{"compound": "CGaMnMo", "space_group": "#164", "method": "HSE06", "remark": "doubtful", "wavenumber of the lowest-lying optical phonon at the Brillouin zone centre (negative if imaginary) [cm⁻¹]": 84.60}
{"compound": "Hf2Pt2S3Se5", "space_group": "#156", "system": "under uniaxial strain of +1% in the [1-100] direction", "method": "LDA", "calculated Eg [eV]": 0.26}
{"compound": "Ag2AlCl6Na", "space_group": "#146", "method": "r²SCAN", "unit-cell parameter a [Å]": 6.663, "c lattice constant [Å]": 17.33, "ρ_calc [g/cm3]": 3.577, "average nearest-neighbor distance [Å]": 2.427, "minimum distance from Ag to its nearest neighbors [Å]": 2.605, "d_max from Ag to its first coordination shell [Å]": 3.002}
{"compound": "Ag6Si", "space_group": "P4/mmm", "method": "AM05", "enthalpy of formation [eV per atom]": 0.10}
{"compound": "Br2Ca3Fe2O5", "space_group": "#139", "method": "r²SCAN", "volume per atom [Å^3/atom]": 16.0}
{"compound": "AlAs2Ga3N2", "space_group": "#6", "method": "PET-OMat-S (machine-learned potential)", "enthalpy of formation [eV per atom]": -0.30}
{"compound": "AlFe3Pt12", "space_group": "#123", "method": "HISS", "remark": "not the ground state", "density of electronic states g(E) within roughly 0.4 eV on either side of the Fermi level [states/eV per atom]": 0.252, "spin polarization near the Fermi level [%]": -19.17, "maximum local spin moment [μ_B]": 3.899}
{"compound": "Cr2PdS6", "space_group": "#162", "system": "at 2 GPa", "method": "PBEsol", "volume per atom [Å^3/atom]": 15.8}
{"compound": "anosovite-type N5Ta3", "system": "+1% (100) biaxial strain", "method": "PBEsol", "energy relative to the unstrained structure [meV/atom]": 2.669, "mean in-plane stress σ∥ (positive = tensile) [GPa]": 3.459}
{"compound": "AlInN4Sc2", "space_group": "#99", "method": "HSE06", "calculated Eg [eV]": 1.29}
{"compound": "Ag2Bi2O4Se2Zr", "space_group": "#139", "system": "-1.5% (001) biaxial strain", "method": "mBJ", "electron effective mass m* [m_0]": 0.32}
{"compound": "Ni5Ti", "space_group": "#65", "system": "-1.5% (001) biaxial strain", "method": "HSE06", "calculated Eg [eV]": 0.00}
{"compound": "TaWCo6", "space_group": "Pmm2", "system": "+2% biaxial strain in the (001) plane, other dimensions held", "method": "PBEsol", "calculated Eg [eV]": 0.00}
{"compound": "NbO8TaV2", "space_group": "#35", "system": "ferromagnetic order", "method": "HSE06", "calculated Eg [eV]": 2.39}
{"compound": "HgO5Zn4", "space_group": "#12", "method": "SevenNet-0 (machine-learned potential)", "remark": "without LO-TO splitting", "ω_max(Γ) [cm⁻¹]": 505}
{"compound": "F6ReSr", "space_group": "#166", "method": "AM05", "net magnetization [μ_B/atom]": 0.38}
{"compound": "Ba2S6SnTe", "space_group": "#31", "method": "r²SCAN", "volume per atom [Å^3/atom]": 26.8}
{"compound": "C12H4F4I2O2", "space_group": "#2", "method": "HSE06+D3(BJ)", "calculated Eg [eV]": 2.01}
{"compound": "B2Ni3Sm", "space_group": "#191", "method": "PBEsol", "enthalpy of formation [eV per atom]": -0.40}
{"compound": "Hg3ZnSe4", "space_group": "Amm2", "system": "+1% biaxial strain in the (100) plane", "method": "SOGGA", "calculated Eg [eV]": 0.00}
{"compound": "PtCoGeSi", "space_group": "Pm", "method": "PBEsol", "enthalpy of formation [eV per atom]": -0.57}
{"compound": "FeGa5", "space_group": "I4/mcm", "method": "r²SCAN", "transverse wave speed cT in a polycrystalline solid [km s⁻¹]": 2.514, "θD from elastic constants [K]": 331.0}
{"compound": "ClH4Na2O4Sc", "space_group": "#129", "method": "MACE-MPA-0+D3(BJ) (machine-learned potential)", "c44 [GPa]": 17.82, "isotropic Poisson ratio (VRH)": 0.371, "polycrystalline P-wave velocity [km s⁻¹]": 4.447, "transverse wave speed cT in a polycrystalline solid [km s⁻¹]": 2.016, "θD from elastic constants [K]": 285.5}
{"compound": "SeSi", "space_group": "#216", "method": "LDA", "density of electronic states g(E) within roughly 0.2 eV on either side of the Fermi level [states/eV per atom]": 0.433, "average vF [10⁵ m/s]": 6.375, "relative total energy (Cmc21 phase taken as zero) [meV/atom]": 680.4}
{"compound": "As4BePb2Zn", "space_group": "#1", "method": "PET-MAD-S 1.6 (machine-learned potential)", "bulk modulus B0 [GPa]": 56}
{"compound": "Ba2Br2Fe2OSe2", "space_group": "#139", "method": "LDA", "density of electronic states g(E) within roughly 0.2 eV on either side of the Fermi level [states/eV per atom]": 0.703, "spin polarization near the Fermi level [%]": -72.21, "maximum local spin moment [μ_B]": 3.381}
{"compound": "Be3Cd2Te5", "space_group": "#119", "method": "PBEsol", "volume per atom [Å^3/atom]": 26.6}
{"compound": "CsNiO2", "space_group": "#63", "system": "↑↓↑↓ spin stacking of (010) planes", "method": "HSE06", "maximum local spin moment [μ_B]": 0.551}
{"compound": "Ni7W6", "space_group": "#166", "system": "+1.5% (0001) biaxial strain", "method": "PET-OMat-S (machine-learned potential)", "energy relative to the unstrained structure [meV/atom]": 8.213, "mean in-plane stress σ∥ (positive = tensile) [GPa]": 6.567}
{"compound": "Ge3Nb2Si3Zr", "space_group": "#5", "method": "r2SCAN+SOC", "volume per atom [Å^3/atom]": 16.0}
{"compound": "BaO6RhTe", "space_group": "#149", "method": "MACE-MPA-0 (machine-learned potential)", "volume per atom [Å^3/atom]": 16.0}
{"compound": "Co4NbPt", "space_group": "#216", "method": "PBEsol", "remark": "without LO-TO splitting", "ω_max(Γ) [cm⁻¹]": 375}